DFT results

With RPBE on rescaled r2SCAN geometries, we obtain for cleavage through a sheet of W on Mo sites in the (100) plane of Mo in Im-3m (2.52 W per nm² or 1 per 4 primitive cells of the plane, neutral cell, cut between atomic planes 1.58 Å apart) (remark: the same calculation in r2SCAN missed its lab check; may be of another magnetic state) a relaxed ΔW<sub>sep</sub> per W atom (bulk-to-surface E<sub>seg</sub>, negative if embrittling) of 0.41 eV and a relative shift of the relaxed separation work from the pure-crystal value of 2.7 %.